Computed values

SnSi$_{3}$O$_{8}$ (space group Immm, no. 71), uniaxially strained by -2.25% along [100] by HSE06@PBE → theoretical minimum direct energy gap 5.962 eV